| Formula | Symmetry | Method | Remark | Formation energy [eV/atom] |
|---|---|---|---|---|
| tetragonal intermetallic Pd2Ni4Zn5Cd | I4/mmm | rev-vdW-DF2 | doubtful: it includes the strain energy of another functional's geometry | -0.28 |